With r2SCAN, we obtain for Sr5VN5 (Pbcm) a field gradient Vzz (V) of -2.63 ×10²¹ V/m², a field gradient's asymmetry (V) of 0.31, a quadrupole coupling size (V) of 3.30 MHz and a highest NQR line (V) of 0.701 MHz.